Simulation summary

Calculations on Mg1 O5 Sn1 Ti1 in Cmc2₁, orthorhombic with DFT-LDA yield an energy of mixing from MgTi2O5 and MgSn2O5 in the Cmcm structure of 31.25 meV/atom.